First-principles data

Formula; System; Theory; Remark; Result
clean Mo(110); "MoCl5 adsorbed on a full inhibitor layer of aniline (bound by aniline → C6H6N* + ½ H2; 2.6 per nm²), simulation cell cross-section 1.54 nm²"; transition-state theory on r2SCAN+rVV10; "not checked against measurements; each molecule is taken to wait as the bound ion; the adsorbed precursor is ionized, so this holds only at about one per cell; with estimated vibrations"; "activation energy for molecular desorption from the Arrhenius equation at 400 °C 2.18 eV; log10 of the prefactor of molecular desorption in s⁻¹ at 400 °C 16.8; log10 k_des (k_des in s⁻¹) for desorption of the intact molecule at 250 °C -4.1; log10 k_des (k_des in s⁻¹) for desorption of the intact molecule at 400 °C 0.6; log10 k_des (k_des in s⁻¹) for desorption of the intact molecule at 550 °C 3.5"
OH-terminated amorphous SiO2 (4.1 OH nm⁻²); "MoCl5 adsorbed on a full inhibitor layer of pinacolborane (bound by HBpin + H* → BC6H12O2* + H2; 2.8 per nm²), simulation cell cross-section 1.45 nm²"; transition-state theory on r2SCAN+rVV10; "not checked against measurements; one patch of a glass that a learned potential made; the reference layer relaxed to a lower form; the slab has a lower form; with estimated vibrations"; "activation energy for molecular desorption from the Arrhenius equation at 400 °C 0.48 eV; log10 of the prefactor of molecular desorption in s⁻¹ at 400 °C 16.5; log10 k_des (k_des in s⁻¹) for desorption of the intact molecule at 250 °C 11.9; log10 k_des (k_des in s⁻¹) for desorption of the intact molecule at 400 °C 13.0"
OH-terminated amorphous HfO2 (6.7 OH nm⁻²); "(cyclopentadienyl)tris(dimethylamido)hafnium adsorbed on a full inhibitor layer of 3-hexyne (bound by hexyne + H* → C6H11*; 2.5 per nm²), less one molecule per cell,, simulation cell cross-section 1.19 nm²"; transition-state theory on rev-vdW-DF2//r2SCAN+rVV10; "not checked against measurements; one patch of a glass that a learned potential made; with estimated vibrations"; "activation energy for molecular desorption from the Arrhenius equation at 250 °C 0.86 eV; log10 k_des (k_des in s⁻¹) for desorption of the intact molecule at 150 °C 8.8; log10 k_des (k_des in s⁻¹) for desorption of the intact molecule at 250 °C 10.8; log10 k_des (k_des in s⁻¹) for desorption of the intact molecule at 350 °C 12.1"
non-crystalline Si3N4 with 4.3 surface NH2 and 4.3 surface NH per square nanometer; hydridodimethylaluminium adsorbed, simulation cell cross-section 1.16 nm²; transition-state theory on ωB97M-V//r2SCAN+rVV10; "not checked against measurements; one patch of a glass that a learned potential made; the slab has a lower form"; "activation energy for molecular desorption from the Arrhenius equation at 250 °C 1.76 eV; log10 k_des (k_des in s⁻¹) for desorption of the intact molecule at 150 °C -2.1; log10 k_des (k_des in s⁻¹) for desorption of the intact molecule at 250 °C 1.9; log10 k_des (k_des in s⁻¹) for desorption of the intact molecule at 350 °C 4.6; log10 k_des (k_des in s⁻¹) for desorption of the intact molecule at 450 °C 6.5"
clean Ru(0001); "(cyclopentadienyl)tris(dimethylamido)hafnium adsorbed on a full inhibitor layer of acetylacetone (enol) (bound by Hacac → C5H7O2* + ½ H2; 2.5 per nm²), simulation cell cross-section 1.57 nm²"; transition-state theory on optB88-vdW//r2SCAN+rVV10; "not checked against measurements; with estimated vibrations"; "activation energy for molecular desorption from the Arrhenius equation at 250 °C 1.10 eV; log10 k_des (k_des in s⁻¹) for desorption of the intact molecule at 150 °C 6.0; log10 k_des (k_des in s⁻¹) for desorption of the intact molecule at 250 °C 8.5; log10 k_des (k_des in s⁻¹) for desorption of the intact molecule at 350 °C 10.2"
amorphous Al2O3 with 7.2 OH per nm²; "MoO2Cl2 adsorbed on a full inhibitor layer of trichloro(propyl)silane (bound by Si(nPr)Cl3 + H* → SiC3H7Cl2* + HCl; 2.7 per nm²), 1.11 nm² cell"; transition-state theory on HSE06-D3(BJ)//r2SCAN+rVV10; "not checked against measurements; one patch of a glass that a learned potential made; the slab has a lower form; with estimated vibrations"; "activation energy for molecular desorption from the Arrhenius equation at 400 °C 0.75 eV; log10 k_des (k_des in s⁻¹) for desorption of the intact molecule at 250 °C 9.2; log10 k_des (k_des in s⁻¹) for desorption of the intact molecule at 400 °C 10.8; log10 k_des (k_des in s⁻¹) for desorption of the intact molecule at 550 °C 11.8"
hydroxylated wurtzite ZnO(0001), with 5.6 bridging OH per nm²; RuO4 adsorbed, 1.08 nm² cell; transition-state theory on rev-vdW-DF2//r2SCAN+rVV10; "not checked against measurements; includes a rearrangement of the surface; the polar slab has an unscreened field"; "activation energy for molecular desorption from the Arrhenius equation at 250 °C 0.83 eV; log10 k_des (k_des in s⁻¹) for desorption of the intact molecule at 150 °C 7.4; log10 k_des (k_des in s⁻¹) for desorption of the intact molecule at 250 °C 9.3; log10 k_des (k_des in s⁻¹) for desorption of the intact molecule at 350 °C 10.6; log10 k_des (k_des in s⁻¹) for desorption of the intact molecule at 450 °C 11.5"
bare W(110); "tetrakis(dimethylamido)zirconium adsorbed on a full inhibitor layer of bis(dimethylamino)dimethylsilane (bound by SiMe2(NMe2)2 → SiC4H12N* + C2H6N*; 1.3 per nm²), less one molecule per cell,, 1.48 nm² cell"; transition-state theory on rev-vdW-DF2//r2SCAN+rVV10; "not checked against measurements; its electronic state is in doubt; with estimated vibrations"; "activation energy for molecular desorption from the Arrhenius equation at 250 °C 2.14 eV; log10 k_des (k_des in s⁻¹) for desorption of the intact molecule at 150 °C -1.4; log10 k_des (k_des in s⁻¹) for desorption of the intact molecule at 250 °C 3.5; log10 k_des (k_des in s⁻¹) for desorption of the intact molecule at 350 °C 6.8"
OH-terminated amorphous Ta2O5 (4.7 OH nm⁻²); "tetrakis(dimethylamido)hafnium adsorbed on a full inhibitor layer of aniline (bound by aniline + OH* → C6H6N* + H2O; 3.9 per nm²), less one molecule per cell,, simulation cell cross-section 1.27 nm²"; transition-state theory on optB88-vdW//r2SCAN+rVV10; "not checked against measurements; one patch of a glass that a learned potential made; the slab has a lower form; with estimated vibrations"; "activation energy for molecular desorption from the Arrhenius equation at 250 °C 0.89 eV; log10 k_des (k_des in s⁻¹) for desorption of the intact molecule at 150 °C 8.5; log10 k_des (k_des in s⁻¹) for desorption of the intact molecule at 250 °C 10.5; log10 k_des (k_des in s⁻¹) for desorption of the intact molecule at 350 °C 11.9"
m-ZrO2(-111) hydroxylated with 4.5 bridging OH nm⁻²; butanethiol adsorbed, simulation cell cross-section 1.33 nm²; transition-state theory on optB88-vdW//r2SCAN+rVV10; "not checked against measurements; includes a rearrangement of the surface"; "activation energy for molecular desorption from the Arrhenius equation at 250 °C 1.09 eV; log10 k_des (k_des in s⁻¹) for desorption of the intact molecule at 150 °C 4.8; log10 k_des (k_des in s⁻¹) for desorption of the intact molecule at 250 °C 7.3; log10 k_des (k_des in s⁻¹) for desorption of the intact molecule at 350 °C 9.0; log10 k_des (k_des in s⁻¹) for desorption of the intact molecule at 450 °C 10.1"
Cu2O(100) with 5.6×10¹⁴ cm⁻² bridging OH (copper native oxide model); WF6 adsorbed, simulation cell cross-section 1.43 nm²; transition-state theory on HSE06-D3(BJ)//r2SCAN+rVV10; not checked against measurements; "activation energy for molecular desorption from the Arrhenius equation at 250 °C 0.57 eV; log10 k_des (k_des in s⁻¹) for desorption of the intact molecule at 150 °C 10.1; log10 k_des (k_des in s⁻¹) for desorption of the intact molecule at 250 °C 11.5; log10 k_des (k_des in s⁻¹) for desorption of the intact molecule at 350 °C 12.3; log10 k_des (k_des in s⁻¹) for desorption of the intact molecule at 450 °C 12.9"
OH-terminated amorphous TiO2 (4.1 OH nm⁻²); dichlorobis(cyclopentadienyl)hafnium adsorbed, simulation cell cross-section 1.46 nm²; transition-state theory on ωB97M-V//r2SCAN+rVV10; "not checked against measurements; one patch of a glass that a learned potential made"; "activation energy for molecular desorption from the Arrhenius equation at 250 °C 1.39 eV; log10 k_des (k_des in s⁻¹) for desorption of the intact molecule at 150 °C 2.4; log10 k_des (k_des in s⁻¹) for desorption of the intact molecule at 250 °C 5.6; log10 k_des (k_des in s⁻¹) for desorption of the intact molecule at 350 °C 7.7; log10 k_des (k_des in s⁻¹) for desorption of the intact molecule at 450 °C 9.2"
bare Si-Co-Si-terminated CoSi2(111) surface; MoO2Cl2 adsorbed, simulation cell cross-section 1.10 nm²; transition-state theory on rev-vdW-DF2//r2SCAN+rVV10; "not checked against measurements; the adsorbed molecule has a nearly broken bond"; "activation energy for molecular desorption from the Arrhenius equation at 250 °C 2.65 eV; log10 k_des (k_des in s⁻¹) for desorption of the intact molecule at 150 °C -12.7; log10 k_des (k_des in s⁻¹) for desorption of the intact molecule at 250 °C -6.7; log10 k_des (k_des in s⁻¹) for desorption of the intact molecule at 350 °C -2.6; log10 k_des (k_des in s⁻¹) for desorption of the intact molecule at 450 °C 0.4"
TiN(111), with a full layer of O in the places of the next N, and H on one O in three; "HfCl4 adsorbed on a full inhibitor layer of trimethoxy(propyl)silane (bound by Si(nPr)(OMe)3 + H* → SiC5H13O2* + CH4O; 1.8 per nm²), 1.62 nm² cell"; transition-state theory on r2SCAN+rVV10; "not checked against measurements; with estimated vibrations"; "activation energy for molecular desorption from the Arrhenius equation at 250 °C 0.50 eV; log10 of the prefactor of molecular desorption in s⁻¹ at 250 °C 16.5; log10 k_des (k_des in s⁻¹) for desorption of the intact molecule at 150 °C 10.5; log10 k_des (k_des in s⁻¹) for desorption of the intact molecule at 250 °C 11.6; log10 k_des (k_des in s⁻¹) for desorption of the intact molecule at 350 °C 12.4"
bare Pt(111); "MoCl5 adsorbed on a full inhibitor layer of aniline (bound by aniline → aniline*; 1.8 per nm²), 1.67 nm² cell"; transition-state theory on optB88-vdW//r2SCAN+rVV10; "not checked against measurements; with estimated vibrations"; "activation energy for molecular desorption from the Arrhenius equation at 400 °C 2.19 eV; log10 k_des (k_des in s⁻¹) for desorption of the intact molecule at 250 °C -2.9; log10 k_des (k_des in s⁻¹) for desorption of the intact molecule at 400 °C 1.8; log10 k_des (k_des in s⁻¹) for desorption of the intact molecule at 550 °C 4.8"
bare C54-phase TiSi2(001); "MoO2Cl2 adsorbed on a full inhibitor layer of acetylacetone (enol) (bound by Hacac → C5H7O2* + H*; 2.6 per nm²), less one molecule per cell,, simulation cell cross-section 1.57 nm²"; transition-state theory on rev-vdW-DF2//r2SCAN+rVV10; "not checked against measurements; the slab has a lower form; with estimated vibrations"; "activation energy for molecular desorption from the Arrhenius equation at 400 °C 3.91 eV; log10 k_des (k_des in s⁻¹) for desorption of the intact molecule at 250 °C -18.5; log10 k_des (k_des in s⁻¹) for desorption of the intact molecule at 400 °C -10.0; log10 k_des (k_des in s⁻¹) for desorption of the intact molecule at 550 °C -4.7"
AlN(0001) with 75% of the surface Al atoms bearing NH2 and 25% bearing NH3; HfCl4 adsorbed, simulation cell cross-section 1.00 nm²; transition-state theory on r2SCAN+rVV10; "not checked against measurements; the polar slab has an unscreened field"; "activation energy for molecular desorption from the Arrhenius equation at 250 °C 1.56 eV; log10 of the prefactor of molecular desorption in s⁻¹ at 250 °C 18.8; log10 k_des (k_des in s⁻¹) for desorption of the intact molecule at 150 °C 0.2; log10 k_des (k_des in s⁻¹) for desorption of the intact molecule at 250 °C 3.8; log10 k_des (k_des in s⁻¹) for desorption of the intact molecule at 350 °C 6.2; log10 k_des (k_des in s⁻¹) for desorption of the intact molecule at 450 °C 7.9"